Simulation summary

compound & symmetry & system & functional & remark & result \\
\hline
amorphous In-Ga-Zn-O (In:Ga:Zn = 2:1:1) & - & Ga atom (bonded to 4 O; 3.45 Å from the defect) at an O vacancy holding one H (charge -1; as H on metal; the missing O was bonded to 2 In and 1 Ga; nearest metals Ga at 1.5 Å, In at 1.7 Å, In at 2.3 Å, Ga at 3.8 Å and In at 3.9 Å) & r2SCAN & such values missed their lab check; a learned potential made the glass; metals trap two of the electrons, and in HSE06 such forms are almost never as stable as charge +1 & ⁷¹Ga quadrupole coupling constant (C_Q) 19.9 MHz; η (EFG) 0.88 \\
gas-phase dissociation GeH2Ph⁺ → GeH2⁺ (as loosely held pieces) + Ph & - & - & ωB97M-V//ωB97X-D3(BJ) & not checked against measurements & energy change on dissociation at 0 K 4.55 eV \\
decomposition of chemisorbed or physisorbed CoH(PF$_3$)$_4$ to surface-bound Co(PF$_3$)$_4$ and H on Co/Si-terminated CoSi(100) & - & - & harmonic transition-state theory on optB88-vdW//rev-vdW-DF2 & the same calculation in rev-vdW-DF2 missed its lab check on barriers; no saddle was found on the path & base-10 logarithm of the forward reaction rate constant in s⁻¹ at 200 °C 10.4; base-10 logarithm of the forward reaction rate constant in s⁻¹ at 300 °C 11.0; base-10 logarithm of the forward reaction rate constant in s⁻¹ at 400 °C 11.4; common logarithm of the rate constant of the back reaction in s⁻¹ per site, at 300 °C and unit coverages 10.5; common logarithm of the reaction probability per molecule striking the surface from the gas at 300 °C 0.0 \\
β-Si3N4(0001) with 6.0 OH and 6.0 NH per nm² & - & etch step (*N)2(*NH)Si(OH) + HCl(g) → (*N)2SiCl(OH)···*NH2 (HCl adding across the Si-N back bond (to *NH)), 1.50 nm² cell & HSE06-D3(BJ)//r²SCAN+rVV10 & one edge is a state of the slab's back; the surface is metastable, as it has a lower form & theoretical thin-slab bandgap (before the etch step, surface states included) 5.02 eV; energy of the highest occupied state of the initial slab, referenced to vacuum -7.26 eV; E$_{LUMO}$ (slab, before reaction, vs. vacuum) -2.24 eV \\
monoclinic Al$_7$BN$_8$ & No. 8 & substitutional C impurity at the B site (CB), an ordered alloy & HSE06 & - & nearest-neighbour C–N distance, charge state +1 1.41 Å; C dopant offset from the lattice site at q = +1 0.52 Å; nearest-neighbour C–N distance, charge state 0 1.47 Å; C dopant offset from the lattice site at q = 0 0.47 Å; nearest-neighbour C–N distance, charge state -1 1.54 Å; C dopant offset from the lattice site at q = -1 0.95 Å \\
Mo(110) surface with a 1/2 ML (2×1) oxygen overlayer in threefold sites & - & Cl atom (in Cl3Hf; bonded to Hf, and to Mo of the surface) of reacted HfCl4 (split into Cl3Hf (on Mo and O) and Cl (on Mo)), coverage 0.89 per nm² & RPBE ΔSCF on r²SCAN+rVV10 geometries & not checked against measurements; other products may be lower & Cl 2p3/2 XPS chemical shift referenced to Cl bonded to Hf in the free HfCl$_4$ molecule after addition of the adsorbate-free surface's work function -2.06 eV \\
α-AlF$_3$(01-12) with a single AlF$_3$ ad-unit & - & reaction Al(HCOO)3* → Al(HCOO)3(g) at the added Al atom (originally bonded to 5 F), 1.92 nm² cell & ωB97M-V//r²SCAN+rVV10 & not checked against measurements; a state may be metastable & desorption energy of the volatile etch product 4.01 eV \\
reaction HfCl$_3$(O$_2$CH)(g) + e⁻ → HfCl$_3$⁺(g) + O$_2$CH⁻(g) + e⁻ & - & - & r²SCAN-D4//ωB97X-D3(BJ) & not checked against measurements & thermodynamic threshold energy at 0 K 9.90 eV \\